We ran rev-vdW-DF2 on the reaction MoCp(NO)* → Mo(NO)* + (Cp)* on Mo(111) and found that its zero-point energy contribution to the forward activation barrier is -0.09 eV.

We ran r2SCAN on a silicon dangling bond back-bonded to three oxygen atoms near the interface of SiO₂ with Si₀.₇₅Ge₀.₂₅(001) coherently strained to Si (3.6 Å into the amorphous SiO2 from interface 2, total charge 0, reaction: Si-H + H2S → Si-SH + H2) (remark: one path at one site in one model; the products have a lower arrangement; only H's modes are counted; not checked against measurements) and found that its vibrational zero-point term in the forward activation barrier for ¹H is -0.098 eV, its ZPE(TS) − ZPE(initial state), D isotope is -0.069 eV, its zero-point contribution to the barrier of the back reaction with hydrogen is -0.023 eV, its ZPE correction to the reverse activation energy (D) is -0.016 eV, its ZPE correction to ΔE_rxn with ordinary hydrogen (protium) is -0.075 eV and its ZPE(final state) − ZPE(initial state), D isotope is -0.053 eV.